## CsCoBr3 in Pm-3m, #221
r2SCAN results
remark: not the ground state
formation energy: -1.19 eV per atom

## NbZr2Ru4Ge2Si2 in Immm, #71
PBEsol results
lowest optical phonon at the zone centre (negative if imaginary): 96.38 cm⁻¹

## Pd3In in Pm-3m, #221
r2SCAN results
volume: 16.1 Å³ per atom

## TiRhP in Pnma, #62
PBEsol results
density of states within about 0.4 eV of the Fermi level: 0.390 states/eV per atom
shear modulus (Hill average): 114.9 GPa
Young's modulus (Hill average): 295.3 GPa
Poisson's ratio (Hill average): 0.284
longitudinal speed of sound in a polycrystal: 7.137 km/s
transverse speed of sound in a polycrystal: 3.917 km/s